When V5O6 (space group P-1) is calculated with r2SCAN, the ρ<sub>calc</sub> is 5.24 g cm⁻³, the formation energy ΔE<sub>cp</sub> relative to the most competing phases is 9 meV/atom and the atomisation energy per atom is 6.13 eV/atom.
We ran r²SCAN+U on Mg<sub>2</sub>Mn<sub>2</sub>O<sub>5</sub>V (space group Immm, #71) and found that its bulk modulus B is 167 GPa.
We ran r²SCAN+rVV10 on BiO<sub>5</sub>Y<sub>2</sub> (space group P1, #1) and found that its enthalpy of formation is -2.9 eV/atom.
When BiSbSe<sub>4</sub> (space group P-1, #2) is calculated with r²SCAN+rVV10, the enthalpy of formation is -0.3 eV/atom.
We ran r²SCAN+rVV10 on C<sub>2</sub>In (space group P2<sub>1</sub>/m, #11) and found that its enthalpy of formation is 0.0 eV/atom.
When Al2RuO5 (space group Pnna) is calculated with r2SCAN, the largest atomic magnetic moment is 0.87 μ_B, the magnetisation μ<sub>0M</sub> is 0.00 T, the unsigned degree of spin polarisation at E<sub>F</sub> is 0.00 % and the ferromagnetic stabilization energy relative to the lowest competing magnetic order is -47 meV per magnetic atom.
We ran r²SCAN+rVV10 on N<sub>2</sub>TeTh<sub>2</sub> (space group I4/mmm, #139) and found that its enthalpy of formation is -2.1 eV/atom.
When Co<sub>2</sub>Ge<sub>3</sub>Mn<sub>3</sub> (space group P6<sub>3</sub>/mcm, #193) is calculated with r2SCAN, the mean atomic volume is 13 A^3/atom.